First-principles data

amorphous HfO2 on amorphous Al2O3, O atom (bonded to 1 Al at 1.77 Å and 2 Hf at 2.05 to 2.57 Å; 1.6 Å from the defect's centre; 0.5 Å into the amorphous HfO2 from the interface) at an O vacancy (charge +2; 1.0 Å into the amorphous Al2O3 from the interface) in a stack
functional: HSE06 ΔSCF
remark: atoms' shifts narrowly missed their lab check; one small model of the interface; includes a wider rearrangement of the stack
ΔEB(O 1s) relative to the same atom in the defect-free system: 0.71 eV

Mo(110) with half a monolayer of O adsorbed at three-fold hollows in a (2×1) pattern, O atom (bonded to Ru) of intact adsorbed RuO4, adsorbate coverage of 0.89 per nm²
functional: PBEsol ΔSCF on r2SCAN+rVV10 geometries
remark: not checked against measurements; partly dissociated, with a bond stretched by over 18%; at best metastable, as a reacted form is lower; a bond of the surface opens
O 1s core-electron binding energy shift (ΔCEBE) relative to O bound to Ru in an isolated RuO₄ molecule once the adsorbate-free substrate's work function is added: -3.65 eV

SiO₂ on (110)-oriented Si, O atom (bonded to 2 Si at 1.63 to 1.64 Å with an angle of 125°; 2.5 Å from the defect's centre; 1.1 Å into the amorphous SiO2 from the interface) at interstitial H (charge +1; 1.4 Å into the Si from the interface) in a stack
functional: r2SCAN ΔSCF on HSE06 geometries
remark: atoms' shifts narrowly missed their lab check; one small model of the interface
ΔEB(O 1s) relative to the same atom in the defect-free system: 0.68 eV

α-cristobalite SiO2(101) with 4.9 single silanols per nm², O atom (in C3H9AlNO; bonded to C and Al; accepting an H bond from O) of the adsorbed product of the step O-AlMe(OiPr)* + NH3 → O-Al(NH2)(OiPr)* + CH4 (earlier: AlMe2(OiPr) monomer binds at O-H and loses Me as CH4), coverage 0.61 per nm²
functional: HSE06 ΔSCF on r2SCAN+rVV10 geometries
remark: not checked against measurements; the product may have lower forms
O 1s CLS vs. the central O of C–O–Al in gaseous Me2AlOiPr: 0.13 eV

amorphous InGaZnO4, O atom (of a hydroxyl; neighbours Ga at 1.89 Å (which has 4 O), Zn at 2.03 Å (4 O); H at 0.984 Å; 0.98 Å from the defect) at interstitial H (charge +1; as a hydroxyl; nearest metals Ga at 2.3 Å, Ga at 2.4 Å, Zn at 2.6 Å, Zn at 2.6 Å and Ga at 2.9 Å)
functional: HSE06 ΔSCF on r2SCAN geometries
remark: a learned potential made the glass; without the cell's charged background, about 0.2 eV higher per unit of positive charge
O 1s chemical shift in binding energy, referenced to the average of all O sites in the defect-free film: 1.48 eV

a-ZrO₂ on a-Al₂O₃, O atom (bonded to 3 Zr at 2.08 to 2.31 Å; 5.2 Å from the defect's centre; 4.5 Å into the amorphous ZrO2 from the interface) at an O vacancy (charge +1; spin moment 1 μB; 1.7 Å into the amorphous ZrO2 from the interface) in a stack
functional: HSE06 ΔSCF
remark: atoms' shifts narrowly missed their lab check; one small model of the interface; the mean of any spin-split line; includes a wider rearrangement of the stack; the carrier is trapped on other atoms nearby
ΔEB(O 1s) referenced to the average line position inside the a-ZrO₂ layer without the defect: 0.26 eV

amorphous In-Ga-Zn oxide (In:Ga:Zn = 2:1:1), O atom (neighbours In at 2.15 Å (which has 6 O), In at 2.19 Å (6 O), In at 2.25 Å (6 O), In at 2.27 Å (6 O)), defect-free, quenched sample 3
functional: HSE06 ΔSCF on r2SCAN geometries
remark: not checked against measurements; a learned potential made the glass
O 1s chemical shift in binding energy, referenced to the average of all O sites in the defect-free film: -0.30 eV

SiO₂ on the {0001} faces of 4H-SiC (structural model 3), O atom (bonded to 2 Si at 1.57 to 1.58 Å with an angle of 156°; 3.8 Å from the defect's centre; 2.8 Å into the amorphous SiO2 from the interface at the Si face (0001) of 4H-SiC) at a Si dangling bond (backed by three C) with added F (charge 0; 0.1 Å into the amorphous SiO2 from the interface at the Si face (0001) of 4H-SiC) in a stack
functional: PBEsol ΔSCF on HSE06 geometries
remark: atoms' shifts narrowly missed their lab check; one small model of the interface
ΔEB(O 1s) referenced to the average line position inside the a-SiO₂ layer without the defect: -0.54 eV
oxygen 1s chemical shift excluding final-state screening, referred to the average photoemission line inside the amorphous SiO₂ film without the defect: -0.52 eV
O 1s binding energy shift arising from final-state effects, relative to the average line inside the amorphous SiO₂ in the absence of the defect: -0.02 eV

monoclinic HfO₂, Hf-site Y, charge -1, atom: O with 2 Hf at 1.99 to 2.08 Å and 1 Y at 2.17 Å, 2.2 Å from the defect
functional: PBEsol ΔSCF on r2SCAN geometries
remark: such values missed their lab check
O 1s core-level shift relative to the same site in the perfect crystal: -0.55 eV
O 1s binding energy minus its site-averaged value in the defect-free lattice: -0.79 eV

α-Al2O3 (space group R-3c), Sb on Al's site, charge +2, atom: O with 3 Al at 1.89 to 2.06 Å and 1 Sb at 1.93 Å, 1.9 Å from the defect
functional: HSE06 ΔSCF on r2SCAN geometries
remark: such values missed their lab check
O 1s core-level binding energy shift from the defect-free crystal: 1.74 eV

a-InGaZnO (In:Ga:Zn = 1:3:6), O atom (neighbours Ga at 1.84 Å (which has 4 O), Zn at 2.11 Å (4 O), Zn at 2.17 Å (4 O), In at 2.19 Å (5 O)), quenched sample no. 1, free of defects
functional: LAK ΔSCF on r2SCAN geometries
remark: not checked against measurements; a learned potential made the glass
O 1s chemical shift in binding energy, referenced to the average of all O sites in the defect-free film: -0.06 eV

La₂O₃(0001) (hexagonal, hydroxylated, 10.0 OH/nm²), surface O atom (bonded to H and 3 La; 0.3 Å below the surface's top heavy atom; one of 10 alike)
functional: HSE06 ΔSCF on r2SCAN+rVV10 geometries
remark: its lab check passed, but had no case like this; one of several forms of this termination; the surface is metastable, as it has a lower form; the substrate's O line converged slowly; a little less sure, as it converged slowly
O 1s binding energy shift relative to the substrate peak: 2.62 eV

clean W(110) surface, O atom (in CO; bonded to C, and to 2 W of the surface) of the adsorbed product of the step Mo(CO)6 → Mo(CO)5* + CO*, adsorbate coverage of 0.88 per nm²
functional: PBEsol ΔSCF on r2SCAN+rVV10 geometries
remark: not checked against measurements; the product may have lower forms
O 1s XPS chemical shift (work function of the adsorbate-free surface added) from O bound to C in gas-phase molybdenum hexacarbonyl: -2.87 eV

HfO₂ on (001)-oriented Si, O atom (bonded to 3 Hf at 2.08 to 2.13 Å; 6.5 Å into the amorphous HfO2 from the interface) in a stack
functional: PBEsol ΔSCF on HSE06 geometries
remark: atoms' shifts narrowly missed their lab check; one small model of the interface
O 1s binding energy shift relative to the average inside the amorphous HfO₂: 0.09 eV
initial-state contribution to the O 1s core-level shift relative to the mean line inside the amorphous HfO₂: 0.10 eV
O 1s final-state shift vs. the mean BE inside the a-HfO₂ layer: -0.01 eV

a-InGaZnO (In:Ga:Zn = 10:1:1), O atom (of a hydroxyl; neighbours In at 2.16 Å (which has 6 O), In at 2.16 Å (6 O), Zn at 2.39 Å (5 O); H at 0.985 Å; 0.98 Å from the defect) at interstitial H (charge +1; as a hydroxyl; nearest metals Zn at 2.2 Å, In at 2.5 Å, In at 2.6 Å, In at 2.7 Å and In at 2.9 Å)
functional: HSE06 ΔSCF on r2SCAN geometries
remark: a learned potential made the glass; without the cell's charged background, about 0.2 eV higher per unit of positive charge
O 1s chemical shift in binding energy, referenced to the average of all O sites in the defect-free film: 0.98 eV

a-Al₂O₃ on a-InGa₃Zn₂O₈, O atom (bonded to 1 H at 0.98 Å, 1 Al at 1.84 Å and 1 Ga at 1.88 Å; bonded to the added H; 0.2 Å into the amorphous InGa3Zn2O8 from the interface) at an O vacancy with added 2 H (charge +4; 0.7 Å into the amorphous InGa3Zn2O8 from the interface) in a stack
functional: HSE06 ΔSCF
remark: atoms' shifts narrowly missed their lab check; one small model of the interface; includes a wider rearrangement of the stack; the passivant doesn't stay bonded at the defect
ΔEB(O 1s) relative to the same atom in the defect-free system: 2.77 eV

baddeleyite (ZrO₂), F interstitial, charge -1, atom: O with 3 Zr at 2.07 to 2.14 Å, 1 F at 2.28 Å and 2 O at 2.48 to 2.65 Å, 2.3 Å from the defect
functional: PBEsol ΔSCF on r2SCAN geometries
remark: such values missed their lab check
O 1s core-level shift relative to the same site in the perfect crystal: -0.49 eV
O 1s binding energy minus its site-averaged value in the defect-free lattice: -0.71 eV

amorphous In-Ga-Zn oxide (In:Ga:Zn = 2:3:1), O atom (of a hydroxyl; neighbours Zn at 2.02 Å (which has 5 O), In at 2.29 Å (5 O), In at 2.34 Å (4 O); H at 0.985 Å; 0.99 Å from the defect) at interstitial H (charge -1; as a hydroxyl; nearest metals Zn at 2.4 Å, In at 2.5 Å, In at 2.5 Å, In at 2.6 Å and In at 2.9 Å)
functional: HSE06 ΔSCF on r2SCAN geometries
remark: a learned potential made the glass; metals trap two of the electrons, and in HSE06 such forms are almost never as stable as charge +1; includes a lasting rearrangement of the glass; without the cell's charged background, about 0.2 eV higher per unit of positive charge
O 1s chemical shift in binding energy, referenced to the average of all O sites in the defect-free film: 0.31 eV

Ir(111), with a quarter layer of O in fcc hollows (2×2), O atom (bonded to Ru) of intact adsorbed RuO4, coverage 0.98 per nm²
functional: PBEsol ΔSCF on r2SCAN+rVV10 geometries
remark: not checked against measurements; a bond of the surface opens
O 1s core-electron binding energy shift (ΔCEBE) relative to O bound to Ru in an isolated RuO₄ molecule once the adsorbate-free substrate's work function is added: -4.13 eV

amorphous oxide of Ga and Zn in the atomic ratio 1:1, O atom (neighbours Ga at 1.85 Å (which has 4 O), Ga at 1.88 Å (4 O), Zn at 1.94 Å (4 O)), quenched sample no. 1, free of defects
functional: LAK ΔSCF on r2SCAN geometries
remark: not checked against measurements; a learned potential made the glass
O 1s chemical shift in binding energy, referenced to the average of all O sites in the defect-free film: 0.22 eV

amorphous oxide of Ga and Zn in the atomic ratio 1:5, O atom (neighbours Zn at 1.84 Å (which has 4 O), Zn at 1.89 Å (4 O), Zn at 1.91 Å (3 O); 2.93 Å from the defect) at interstitial H (charge -1; as H on metal; nearest metals Zn at 1.6 Å, Zn at 1.7 Å, Zn at 3.2 Å, Zn at 3.2 Å and Zn at 3.2 Å)
functional: HSE06 ΔSCF on r2SCAN geometries
remark: not checked against measurements; a learned potential made the glass; usually not the lowest form at this charge; without the cell's charged background, about 0.2 eV higher per unit of positive charge
O 1s chemical shift in binding energy, referenced to the average of all O sites in the defect-free film: -1.02 eV

bare RuAl(110), O atom (bonded to C, and to 2 Al and Ru of the surface) of intact adsorbed acetone, coverage 1.00 per nm²
functional: RPBE ΔSCF on r2SCAN+rVV10 geometries
remark: not checked against measurements
core-level O 1s binding-energy shift (relative to O bonded to C in gaseous acetone, after adding the adsorbate-free surface's work function): -1.42 eV

bare TiN (100) substrate, O atom (bonded to H and C, and to Ti of the surface; donating an H bond to N) of intact adsorbed BuOH, adsorbate coverage of 0.86 per nm²
functional: PBEsol ΔSCF on r2SCAN+rVV10 geometries
remark: not checked against measurements; the hole is probably overscreened in this small cell
core-level O 1s binding-energy shift (relative to O bonded to H and C in gaseous BuOH, after adding the adsorbate-free surface's work function): -1.64 eV

HfO₂ (monoclinic, (001) orientation) on SiO₂ (amorphous), O atom (bonded to 3 Si at 1.77 to 1.81 Å; 4.0 Å from the defect's centre; 4.0 Å into the amorphous SiO2 from the interface) at an O vacancy (charge +2; 3.5 Å into the amorphous SiO2 from the interface) in a stack
functional: r2SCAN ΔSCF on HSE06 geometries
remark: atoms' shifts narrowly missed their lab check; one small model of the interface; includes a wider rearrangement of the stack; atoms move off their sites; includes this model's interface dipole; not converged with the cell's size
shift in the oxygen 1s binding energy from its average in the interior of the monoclinic HfO₂ in the structure without the defect: 4.31 eV

amorphous oxide of In and Zn in the atomic ratio 5:1, O atom (of a hydroxyl; neighbours In at 2.10 Å (which has 4 O), In at 2.29 Å (6 O), In at 2.38 Å (6 O); H at 1.002 Å; 1.0 Å from the defect) at interstitial H (charge +1; as a hydroxyl; nearest metals In at 2.5 Å, In at 2.7 Å, In at 2.8 Å, In at 2.8 Å and In at 2.9 Å)
functional: r2SCAN ΔSCF
remark: a learned potential made the glass; without the cell's charged background, about 0.2 eV higher per unit of positive charge
O 1s chemical shift in binding energy, referenced to the average of all O sites in the defect-free film: 1.56 eV

amorphous In-Ga-Zn oxide (In:Ga:Zn = 2:1:3), O atom (neighbours Ga at 1.81 Å (which has 3 O), Ga at 1.88 Å (5 O), In at 2.12 Å (5 O); 2.1 Å from the defect) at an O vacancy holding one H (charge -1; as H on metal; the missing O was bonded to 1 In, 2 Ga and 1 Zn; nearest metals Ga at 1.3 Å, In at 1.7 Å, Zn at 2.7 Å, Ga at 3.1 Å and Zn at 3.3 Å)
functional: LAK ΔSCF on r2SCAN geometries
remark: not checked against measurements; a learned potential made the glass; metals trap two of the electrons, and in HSE06 such forms are almost never as stable as charge +1; without the cell's charged background, about 0.2 eV higher per unit of positive charge
O 1s chemical shift in binding energy, referenced to the average of all O sites in the defect-free film: -0.20 eV

a-InGaZnO (In:Ga:Zn = 1:2:1), O atom (neighbours Ga at 1.84 Å (which has 4 O), Ga at 1.89 Å (4 O), In at 2.17 Å (5 O); 2.66 Å from the defect) at an O vacancy (charge 0; the missing O was bonded to 3 Ga; nearest metals Ga at 1.6 Å, Ga at 1.6 Å, Ga at 2.4 Å, Ga at 3.2 Å and Zn at 3.4 Å)
functional: LAK ΔSCF on r2SCAN geometries
remark: not checked against measurements; a learned potential made the glass
O 1s chemical shift in binding energy, referenced to the average of all O sites in the defect-free film: 0.66 eV

amorphous oxide of In and Ga in the atomic ratio 3:1, O atom (neighbours Ga at 1.85 Å (which has 4 O), In at 2.12 Å (4 O), In at 2.17 Å (6 O)), quenched sample no. 2, free of defects
functional: r2SCAN ΔSCF
remark: not checked against measurements; a learned potential made the glass
O 1s chemical shift in binding energy, referenced to the average of all O sites in the defect-free film: 0.35 eV

amorphous In-Zn oxide (In:Zn = 1:1), O atom (neighbours Zn at 1.93 Å (which has 5 O), In at 2.12 Å (6 O), In at 2.15 Å (6 O), In at 2.27 Å (6 O)), defect-free, quenched sample 3
functional: HSE06 ΔSCF on r2SCAN geometries
remark: not checked against measurements; a learned potential made the glass
O 1s chemical shift in binding energy, referenced to the average of all O sites in the defect-free film: -0.13 eV

a-InGaZnO (In:Ga:Zn = 3:1:2), O atom (neighbours In at 2.16 Å (which has 5 O), In at 2.16 Å (5 O), Ga at 2.17 Å (5 O), In at 2.24 Å (6 O)), quenched sample no. 4, free of defects
functional: LAK ΔSCF on r2SCAN geometries
remark: not checked against measurements; a learned potential made the glass
O 1s chemical shift in binding energy, referenced to the average of all O sites in the defect-free film: -0.53 eV

amorphous Al2O3 between Mo(110) electrodes with 6.2 more O per nm², O atom (bonded to 2 Al at 1.75 to 1.83 Å and 1 Mo at 2.17 Å; bonded to the added Mo; 3.7 Å into the amorphous Al2O3 from the electrode's outer plane) at Mo on Al's site (1.9 Å into the amorphous Al2O3 from the electrode's outer plane) in a stack
functional: LAK ΔSCF on r2SCAN geometries
remark: atoms' shifts narrowly missed their lab check; one small model of the interface; the stack has a lower, rebuilt form; includes a wider rearrangement of the stack; the shift's zero is unsure by a few tenths of an eV
O 1s core-level shift relative to the mean binding energy 3 to 5.5 Å from the metal in defect-free amorphous Al₂O₃: -1.38 eV

amorphous HfO2 on amorphous In2O3, O atom (bonded to 4 In at 2.07 to 2.23 Å; 6.7 Å into the amorphous In2O3 from the interface) in a stack
functional: r2SCAN ΔSCF on HSE06 geometries
remark: atoms' shifts narrowly missed their lab check; one small model of the interface
O 1s binding energy shift relative to the average inside the amorphous In₂O₃: 0.31 eV